{"compound": "SeTeW", "space_group": "P6₃mc", "system": "Sb-on-Se substitution, 1 in every 8 substituted", "method": "rVV10", "cell length a [angstrom]": 3.499, "lattice parameter c [angstrom]": 13.61, "doped-site bond distance d_avg, averaged over the 3 nearest neighbours [angstrom]": 2.764, "relative variation of the volume per atom [%]": 0.926}